First-principles data

When InTi5 [P-62m] is calculated with PBEsol+DMFT, the maximum long-time d-shell magnetic moment in the paramagnetic phase is 0.188 Bohr magnetons and the instantaneous d-shell moment (maximum over sites) is 1.684 Bohr magnetons.